(2×1) Si(100) with H on every dimer atom, one each, etch step (*Si)2(*SiH)SiCl + Cl2(g) → (*Si)2SiCl2 + *SiHCl (Cl2 breaking the Si-Si dimer bond), surface unit cell of 1.18 nm² | transition-state theory on HSE06-D3(BJ)//r2SCAN+rVV10 (remark: r2SCAN+rVV10 missed its lab check on barriers; a lower path may exist) | log10 of the rate of crossing the barrier in s⁻¹ (from the gas at 1 Torr, per free site, 25 °C): -2.8 | log10 of the rate of crossing the barrier in s⁻¹ (from the gas at 1 Torr, per free site, 250 °C): -0.4 | log10 of the rate of crossing the barrier in s⁻¹ (from the gas at 1 Torr, per free site, 600 °C): 1.0 | log10 of the rate constant of crossing the barrier in s⁻¹ (from the adsorbed state, 25 °C): 2.5 | log10 of the rate constant of crossing the barrier in s⁻¹ (from the adsorbed state, 250 °C): 6.7 | log10 of the rate constant of crossing the barrier in s⁻¹ (from the adsorbed state, 600 °C): 8.9
HCOO on Rh(111) with 4.0 preadsorbed CH3C per nm², 1.01 nm² surface supercell | rev-vdW-DF2 | shortest bond from adsorbate O to surface Rh: 2.12 Å | longest O-C bond length within the adsorbate: 1.27 Å | C-H bond length within the adsorbate: 1.11 Å
one H atom captured in an O vacancy in a-InGaZnO_x (In:Ga:Zn = 3:1:2), site-averaged | hybrid DFT (HSE06) (remark: a learned potential made the glass; not checked against measurements; leaves out levels buried in the valence band, so may be too shallow; some of its traps are shallow in r2SCAN, and may ionise in a larger cell) | filled Kohn-Sham defect level relative to the conduction band minimum (charge -1): -0.58 eV
cleavage of chlorine from surface-bound SiClOH, with SiOH and Cl both staying adsorbed, on tetragonal MoSi2(112) terminated by silicon | harmonic transition-state theory on r2SCAN+rVV10//rev-vdW-DF2 (remark: the same calculation in rev-vdW-DF2 missed its lab check on barriers) | log10 of the forward rate constant in s⁻¹ (200 °C): 8.8 | log10 of the forward rate constant in s⁻¹ (300 °C): 9.5 | log10 of the forward rate constant in s⁻¹ (400 °C): 10.1